DFT results

gas-phase reaction Co(CO)2(NO)(SMe2) → Co(CO)(NO)(SMe2) + CO / a collision-limit estimate on ωB97M-V//PBE0-D3(BJ) (remark: not checked against measurements; the functionals disagree widely; spin-contaminated) / upper limit of log10 k∞ (k∞ in s⁻¹) at 200 °C: 6.4 / upper limit of log10 k∞ (k∞ in s⁻¹) at 300 °C: 8.4 / upper limit of log10 k∞ (k∞ in s⁻¹) at 400 °C: 9.9